AgCd2GaS4 in I-42m, interstitial H, in the growth that favours it most | r2SCAN with HSE06 band edges | formation energy E_f of the defect with charge +1 for a Fermi level at the top of the valence band 0.10 eV | formation energy E_f of the defect with charge -1 for a Fermi level at the top of the valence band 3.95 eV
Na2Ge3P3 in C2/m, Ge vacancy, site 4i at 0.33 0 0.24, in the growth that favours it most | r2SCAN with HSE06 band edges (remark: further charges may be stable) | formation energy E_f of the defect with charge +2 for a Fermi level at the top of the valence band 1.48 eV | formation energy E_f of the defect with charge +1 for a Fermi level at the top of the valence band 1.40 eV | formation energy E_f of the defect with charge 0 for a Fermi level at the top of the valence band 1.45 eV | formation energy E_f of the defect with charge -2 for a Fermi level at the top of the valence band 4.90 eV
HgCd2SeS2 in Cmc2_1, Cd vacancy, in the growth that favours it most | r2SCAN+rVV10 with HSE06 band edges | formation energy E_f of the defect with charge +4 for a Fermi level at the top of the valence band 1.07 eV | formation energy E_f of the defect with charge +2 for a Fermi level at the top of the valence band 0.84 eV | formation energy E_f of the defect with charge +1 for a Fermi level at the top of the valence band 1.70 eV | formation energy E_f of the defect with charge 0 for a Fermi level at the top of the valence band 1.86 eV | formation energy E_f of the defect with charge -2 for a Fermi level at the top of the valence band 3.27 eV
Zn2TeSe in P-4m2, N on Se's site, in the growth that favours it most | r2SCAN+rVV10 with HSE06 band edges | formation energy E_f of the defect with charge 0 for a Fermi level at the top of the valence band 2.53 eV | formation energy E_f of the defect with charge -1 for a Fermi level at the top of the valence band 2.60 eV